Computed values

Within rev-vdW-DF2, Ni(acac) adsorbed on Al-terminated NiAl(100) (acac: acetylacetonate) is found to have a nearest-neighbour Ni_ads–Al_surf distance of 2.33 Å, a shortest bond from adsorbate Ni to surface Ni of 2.74 Å, a nearest-neighbour O_ads–Al_surf distance of 1.76 Å, a nearest-neighbour C_ads–Al_surf distance of 2.08 Å, a d_max(C-C) within the adsorbate of 1.54 Å and a r(Ni–O) within the adsorbate of 2.12 Å.